Task: estimate the DFT (PBEsol) result for the (100) surface of Ca2CdBi2 (Cmc21) (7.1 Å film).
Answer: average distance from each atom to its closest neighbor 3.009 Å, slab thickness between the outermost nuclei 5.515 Å and minimum interatomic distance 2.860 Å

Q: What does DFT (PBEsol) give for a Pt(Ni) center (next to 4 Ni and 8 Zn) in Zn₃Ni₄Fe (P4/mmm) (6.25% Pt substitution)?
A: The DOS near E_F (about ±0.4 eV) is 0.563 states/eV per atom, the spin polarization around the Fermi energy is -25.56 %, the total spin moment per cell is 13.31 μB and the maximum site-projected spin moment is 2.632 μB.